First-principles data

| Compound | Symmetry | System | Functional | Remark | Result |
|---|---|---|---|---|---|
| (100) Ag1 La1 Zn2 surface | Pnma, no. 62 | 10.5 Å thick | BLYP | doubtful: it includes the strain energy of another functional's geometry | surface energy 0.84 J/m2 |
| BiSb2GaSe6 | - | Zn substituting for Ga in a sheet, 1 in 4 | DFT (LDA) | - | computed widest gap near the Fermi level 0.557 eV; computed gap between filled and empty levels 0.000 eV |
| As2 Cu3 K1 Rb2 | R3̄m, no. 166 | neutral K self-interstitial, 32-atom simulation cell | DFT-HSE06 | - | computed widest gap near the Fermi level 1.514 eV; computed gap between filled and empty levels 0.000 eV |
| Ag3Zn6GaB2O12 | I222 | - | MACE-MPA-0 (machine-learned potential) | - | bulk modulus 133 GPa |
| zinc-blende CdS | F-43m | Fe substituting for Cd, 1 in 16 | PBEsol+SOC | - | net spin moment of the cell 4.072 μB; largest spin moment on one atom 3.306 μB; largest orbital moment on one atom, in size 0.097 μB |
| Co1 Hf4 P1 | P4/mcc, no. 124 | - | DFT-r2SCAN | - | density of states within about 0.4 eV of the Fermi level 0.834 states/eV per atom |
| (001) O6 Si2 Zr1 surface | C2/c, no. 15 | 5.1 Å thick | r2SCAN+rVV10 | - | surface energy 1.76 J/m2 |
| (110) Ba1 Sr2 Zn1 surface | P4/mmm, no. 123 | 11.2 Å thick | r2SCAN+SOC | doubtful: it includes the strain energy of another functional's geometry | surface energy 0.41 J/m2 |
| Se2 Ta1 | P6̄m2, no. 187 | Pt incorporated on the Ta sublattice (site 1 of 3), substituted fraction x = 1/16 | MACE-MPA-0 (machine-learned potential) | doubtful: it includes the strain energy of another functional's geometry | substitution energy 2.43 eV |
| C5 Nb2 Si3 | P3m1, no. 156 | - | r2SCAN+D3(BJ)-ATM+SOC | - | density of states within about 0.4 eV of the Fermi level 0.325 states/eV per atom |
| Hf1 N8 Nb2 Ti5 | I4/mmm, no. 139 | - | DFT-r2SCAN | - | elastic constant C33 645.2 GPa; elastic constant C44 157.3 GPa; Poisson's ratio (Hill average) 0.236 |
| cinnabar-type HgSe | P3₂21, no. 154 | - | r2SCAN+D3(BJ) | - | lattice constant a 4.316 Å; lattice constant c 9.808 Å |
| Mo1 Nb1 W1 | C2/m, no. 12 | - | HISS+SOC | - | computed band gap 0.00 eV |
| Ag4 Al1 B2 Ga1 S8 | C2, no. 5 | - | PET-OMAD-S (machine-learned potential) | - | formation energy -0.47 eV/atom |
| Co1 Sn4 | I4₁/acd, no. 142 | - | DFT-HSE06 | - | density of states within about 0.4 eV of the Fermi level 0.306 states/eV per atom |
| (110) Pt1 Ru2 Sc3 surface | P4/mmm, no. 123 | 9.1 Å thick | DFT-HSE06 | - | computed band gap 0.00 eV |
| Ag7Te3Se | Cm | - | DFT-PBEsol | - | density of states within about 0.4 eV of the Fermi level 0.347 states/eV per atom |
| (110) Pd7 V5 surface | C2/m, no. 12 | 10.3 Å thick | DFT-HSE06 | doubtful: it includes the strain energy of another functional's geometry | surface energy 1.99 J/m2 |
| (112̄0) Br6 Na1 Rb2 Rh1 surface | P3̄m1, no. 164 | 11.0 Å thick | vdW-DF-cx | doubtful: it includes the strain energy of another functional's geometry | surface energy 0.25 J/m2 |
| Al3 Ba1 Ga1 O7 | P6₃, no. 173 | - | DFT-r2SCAN | - | mean electron effective mass 0.43 m_e |
| CuBC4N4 | P-43m | Al substituting for Cu, 1 in 4 | DFT-PBEsol | - | net spin moment of the cell 2 μB; largest spin moment on one atom 0.082 μB |
| C1 O3 Sr1 | Ama2, no. 40 | B incorporated on the C sublattice, substituted fraction x = 1/6 | DFT-r2SCAN | - | lattice constant a 8.888 Å; lattice constant b 6.784 Å; lattice constant c 4.675 Å; mean distance from the doped site to its 3 nearest neighbours 1.356 Å; change in volume per atom 0.467 % |
| ScTaO4 | P2/m | - | TASK | doubtful | mean electron effective mass 1.59 m_e |
| Fe6 Ge2 P1 | P6̄2m, no. 189 | - | DFT-PBEsol | - | volume 11.6 Å³/atom |